Computed values

Within transition-state theory on HSE06-D3(BJ)//r2SCAN+rVV10, the etch step (*Si)3Si(CH3) + HF(g) → (*Si)2SiF(CH3) + *SiH (HF breaking the Si-Si back bond) on CH3-passivated Si(111) with one CH3 per outermost Si atom (1.15 nm² surface cell) (remark: r2SCAN+rVV10 missed its lab check on barriers; a lower path may exist) is found to have a log10 of the rate of crossing the barrier in s⁻¹ (from the gas at 1 Torr, per free site, 25 °C) of -37.6, a log10 of the rate of crossing the barrier in s⁻¹ (from the gas at 1 Torr, per free site, 250 °C) of -20.3, a log10 of the rate of crossing the barrier in s⁻¹ (from the gas at 1 Torr, per free site, 600 °C) of -11.0 and a log10 of the rate constant of crossing the barrier in s⁻¹ (from the adsorbed state, 25 °C) of -30.7. The etch step (*CH2)(*O)2SiF + H2O(g) → (*CH2)(*O)SiF(OH) + *OH (H2O breaking the Si-O back bond; CH2 in place of one of the site's O neighbours) on (101) surface of α-cristobalite SiO2 with a single-silanol density of 4.9 nm⁻² (1.63 nm² surface cell) was studied in transition-state theory on HSE06-D3(BJ)//r2SCAN+rVV10 (remark: r2SCAN+rVV10 missed its lab check on barriers; a higher saddle may lie on the way), where its log10 of the rate of crossing the barrier in s⁻¹ (from the gas at 1 Torr, per free site, 25 °C) equals -18.1, its log10 of the rate of crossing the barrier in s⁻¹ (from the gas at 1 Torr, per free site, 250 °C) equals -9.7, its log10 of the rate of crossing the barrier in s⁻¹ (from the gas at 1 Torr, per free site, 600 °C) equals -5.1, its log10 of the rate constant of crossing the barrier in s⁻¹ (from the adsorbed state, 25 °C) equals -17.2, its log10 of the rate constant of crossing the barrier in s⁻¹ (from the adsorbed state, 250 °C) equals -4.9 and its log10 of the rate constant of crossing the barrier in s⁻¹ (from the adsorbed state, 600 °C) equals 1.5.